Calculated properties

1. the first intermediate in the aqueous cleavage of the Zr-N bond of Zr(OH)3-NHZr(OH)3 (a cluster model of the oxidised surface of a nitride of Zr) by HF2⁻, 3 further explicit waters, etchant at 1 mol/L, a path on which the metal first binds the new group; at this point: with the bond whole and a new group other than water on the metal: B3LYP-D4/C-PCM interatomic distance r(Zr-N) for the bond to the departing group 2.261 angstrom, Zr–F bond distance (new bond) 2.022 angstrom, ∠(new ligand–central atom–leaving group) 157 degrees